scandium(III) selenide in Fddd, #70, +1.5% uniaxial deformation along [001] by HSE12s -> theoretical lowest direct bandgap 1.548 eV [measured: unstrained Sc2Se3 (Fddd): band gap 2.13 eV]